Computed values

| Formula | Symmetry | System | Method | Remark | Result |
|---|---|---|---|---|---|
| NiSi2 | Fm-3m | rhenium replacing silicon (ReSi) | optB86b-vdW on r2SCAN geometries | not checked against measurements | solution energy of Re relative to bulk Re and bulk Si 1.40 eV |
| an antiparallel bilayer of CdI2-type ZnBr2 on ZrSe2 sliding from AbC AcB to AbC BaC stacking | - | sites lettered from the bottom, anions in capitals, strained to a common lattice | LDA | not checked against measurements | lattice parameter a 3.685 Å |
| O-atom transfer IrCl3(g) + N2O(g) → IrOCl3(g) + N2(g) | - | - | PBE0-D3(BJ)//ωB97X-D3(BJ) | the same calculation in ωB97M-V missed its lab check on activation energies; strong spin-orbit coupling is left out; a far lower saddle may exist | TS enthalpy relative to isolated reactants (triplet surface, T = 298 K) 52.8 kJ mol⁻¹ |
| baddeleyite (ZrO2) | - | defect pair of an interstitial fluorine atom and chlorine replacing oxygen (F_i–Cl_O), charge +1, spin 1/2, on the O site with 3 Zr at a mean 2.09 Å, about C1 symmetry, nucleus: Cl with 1 O at 2.21 Å, 4 Zr at 2.47 to 2.92 Å and 1 F at 2.49 Å, part of the defect, 2.21 Å from the atom with the most spin | r2SCAN on HSE06 geometries | this charge is never the stable one; the isotropic part lacks core polarization; in a test radical the isotropic part was over 25% off the all-electron value | Fermi contact term for ³⁵Cl 93.5 MHz; axial part b of the chlorine-35 hyperfine interaction (where A∥ = a + 2b) 49.4 MHz |
| alpha-quartz SiO2 | - | defect pair of an oxygen interstitial and phosphorus replacing silicon (O_i–P_Si), total magnetization (μB): 1 for q = 0, 0 for q = -1, metastable minimum for q = -1 | DD-r2SCAN | - | total mass-weighted distortion ΔQ (0/-1) 2.53 amu^½ Å; largest shift in atomic position between the relaxed 0 and -1 charge states 0.32 Å |
| corundum (Al2O3) | - | mercury replacing aluminum (HgAl), spin-polarized, total moment 0 μB at charge state -1 and 1 μB at charge state -2 | DD-r2SCAN | - | total mass-weighted distortion ΔQ (-1/-2) 2.17 amu^½ Å; largest shift in atomic position between the relaxed -1 and -2 charge states 0.13 Å |
| diamond cubic Si | Fd-3m | C on Si's site next to In on Si's site, charge 0, spin 1/2, about Cs symmetry, nucleus: Si with 4 Si at 2.34 to 2.36 Å, 3.77 Å from the atom with the most spin, mean of 2 alike | PBEsol on HSE06 geometries | the cell is far too small for this state; the isotropic part lacks core polarization | A_iso(²⁹Si) -2.27 MHz; ²⁹Si anisotropic hyperfine parameter b (with A∥ = a + 2b) -1.79 MHz |
| clean Ru(0001) single-crystal surface | - | ordered monolayer of the alcohol C10H5F17O (R-OH → RO* + ½ H2, R = 1H,1H,2H,2H-perfluorodecyl), 1-molecule cell, 2.65 molecules/nm² | rev-vdW-DF2 | - | number of tail bonds in the gauche conformation 0 per cell; average number of bonds anchoring the adsorbate to the surface 3 per molecule; avg. bond length, adsorbate O to substrate Ru 2.18 Å |